Simulation summary

A surface Hf atom (bonded to 6 O, and to O of the adsorbate; 1.8 Å below the adsorbate-free surface's top heavy atom; one of 2 alike) beside reacted HCOOH (split into CHO2 (on Hf) and H (on O)) on surface-hydroxylated m-HfO₂(1̄11) (2.3 OH_t and 2.3 OH_br per nm²) (adsorbed at an areal density of 0.76/nm²) was studied in r²SCAN ΔSCF on r²SCAN+rVV10 geometries (remark: its lab check passed, but had no case like this; other products may be lower; less sure for a transition metal in a compound), where its XPS chemical shift of Hf 4f7/2 from the substrate component equals 0.16 eV, its initial-state contribution to the Hf 4f7/2 core-level shift relative to the substrate peak equals 0.07 eV and its final-state (screening) contribution to the Hf 4f7/2 binding energy shift from the substrate line equals 0.09 eV.